Crystal  System  Theory  Remark  +2/+1 transition energy with respect to the valence-band top of monoclinic ZrO₂ [eV]  (+2/+1) charge transition level below the CBM of monoclinic ZrO₂ [eV]  +2/+1 trap level above the valence band edge of amorphous SiO₂ [eV]  (+2/+1) charge transition level below the CBM of amorphous SiO₂ [eV]  +1/0 transition energy with respect to the valence-band top of monoclinic ZrO₂ [eV]  (+1/0) charge transition level below the CBM of monoclinic ZrO₂ [eV]
an O vacancy near the interface of monoclinic ZrO2(001) on amorphous SiO2  5.9 Å into the monoclinic ZrO2 from interface 1, at a site bonded to 3 Zr  HSE06  one site in one model; this method missed its lab check  3.57  1.64  4.13  3.34  4.06  1.15